Simulation summary

1. Ta2NbB2 in P4/mbm, (301) surface: r2SCAN E_vac − EF 4.09 eV
2. (102) LuHfPt₂Sn₂ surface in I4̄2d: r2SCAN E_vac − EF 4.12 eV